First-principles data

orthorhombic Os₂Fe₄GaSn [Amm2] (under biaxial strain of +2.4% in the (010) plane, other dimensions fixed) was studied in PBEsol, where its net magnetic moment equals 1.29 μB per atom. monoclinic HfVSe₃Te [Pm] (using the HfTaSe₃Te cell parameters) was studied in rVV10, where its net magnetic moment equals 0.21 μB per atom. TiCuAgF8 [P3m1] was studied in HSEsol, where its net magnetic moment equals 0.07 μB per atom. Sr2Fe2O5 [Pbcm] (+1.6% uniaxial strain along [010], other dimensions held) was studied in PBEsol, where its net magnetic moment equals 0.91 μB per atom. Within WC, MnCu3Zn4 [P4/mmm] (+1.5% biaxial strain in the (100) plane) is found to have a net magnetic moment of 0.33 μB per atom. Within LDA, tetragonal TiMnAu₄Zn₂ [P4/mmm] is found to have a net magnetic moment of 0.47 μB per atom. Experiment gives LaFeO3 (orthorhombic perovskite, Pnma) a saturation moment per atom of 0.0088 μB (single crystal, in a saturating field, weak ferromagnetic moment of canted antiferromagnet, bulk). Within HSE06, orthorhombic lanthanum ferrite [Imma] is found to have a net magnetic moment of 1.00 μB per atom. orthorhombic Mn₂C [Pnnm] was studied in r2SCAN, where its net magnetic moment equals 1.75 μB per atom. Mn2B2Sn [Cmmm] was studied in r2SCAN, where its net magnetic moment equals 0.81 μB per atom. BaReF6 [R-3] was studied in HLE17, where its net magnetic moment equals 0.38 μB per atom. Within PBEsol, orthorhombic Ru₅Si₃ [Cmmm] is found to have a net magnetic moment of 0.11 μB per atom. Within r2SCANh, rhombohedral LiUO₃ [R-3c] is found to have a net magnetic moment of 0.20 μB per atom.